compound  space group  theory  result
MoLaCa2O6  P21/c  r2SCAN+U  E_form -2.99 eV atom⁻¹
InAu2Sr2  C2/c  DFT (r2SCAN)  n(Au 5d) per atom summed over filled states 9.8; occupied Au 5d band centre relative to EF -4.69 eV; n(In 5s) per atom summed over filled states 1.6; occupied In 5s band centre relative to EF -5.40 eV; n(In 5p) per atom summed over filled states 3.0; occupied In 5p band centre relative to EF -2.00 eV
Zn9Pt2La3  Immm  DFT (r2SCAN)  E_form -0.55 eV atom⁻¹
TcAgH2Cl8  P-1  r2SCAN+rVV10  CBM effective mass 2.20 m_e
Ag8MgCa3  R3m  DFT (r2SCAN)  average Bader volume per Ca atom 15.1 Å3; average Bader volume per Mg atom 11.0 Å3; average Bader volume per Ag atom 24.9 Å3
AmCuS2  P21/c  DFT (r2SCAN)  site-projected magnetic moment of Cu -0.09 Bohr magnetons; site-projected magnetic moment of Am 5.96 Bohr magnetons
HgRaF4  C2/c  DFT (r2SCAN)  n(Hg 5d) per atom summed over filled states 9.9; mean energy of the filled mercury 5d states measured from the valence band edge -3.94 eV; n(F 2p) per atom summed over filled states 5.8; mean energy of the filled fluorine 2p states measured from the valence band edge -2.06 eV
NbTi5  Amm2  DFT (r2SCAN)  E_form 0.07 eV atom⁻¹